Computed values

We ran HSEsol on monoclinic Ni₃Pt₄Cr in C2/m and found that its density of states within about 0.4 eV of the Fermi level is 0.372 states/eV per atom, its spin polarisation near the Fermi level is -30.34 % and its largest spin moment on one atom is 3.101 μB. When a Na_{Ge} center in A15 V₃Ge (substitution level 1/8) is calculated with r2SCAN+SOC, the density of states within about 0.4 eV of the Fermi level is 1.126 states/eV per atom. We ran HISS on Al substituting for Ge (site 7 of 7) in Pt5Ni3Ge7Si in Pm (1 in 21) and found that its density of states within about 0.4 eV of the Fermi level is 0.198 states/eV per atom. When a H_{N} center in trigonal molybdenum mononitride in P3m1 (substitution level 1/18) is calculated with GGA-PBEsol, the density of states within about 0.4 eV of the Fermi level is 0.480 states/eV per atom.